- HfZrO4 (Pc), Ga on Hf's site next to a vacancy of O, polar orthorhombic phase, Hf and Zr in alternate (001) planes, charge -2, spin 1/2, on the O site with 2 Hf and 1 Zr at a mean 2.11 Å, about C1 symmetry, nucleus: Zr with 7 O at 2.04 to 2.25 Å, 3.52 Å from the atom with the most spin: PBEsol on HSE06 geometries (remark: not checked against measurements) ⁹¹Zr quadrupole coupling constant C_Q -19.7 MHz
- monoclinic ZrO2 (No. 14), Cl_O–Ge_Zr center, charge 0, spin 1/2, on the O site with 3 Zr at a mean 2.09 Å, about C1 symmetry, nucleus: Zr with 6 O at 2.05 to 2.24 Å and 1 Cl at 2.44 Å, 4.57 Å from the atom with the most spin: r2SCAN on HSE06 geometries (remark: this charge is never the stable one) ⁹¹Zr quadrupole coupling constant C_Q -14.8 MHz, net spin within the atom's Voronoi cell 0.026 electrons